First-principles data

| crystal | functional | formation enthalpy [eV atom⁻¹] | measured |
|---|---|---|---|
| orthorhombic barium dibromide | rev-vdW-DF2 | -2.32 | formation enthalpy -757.7 kJ/mol (single crystal, 298.15 K, solution calorimetry) |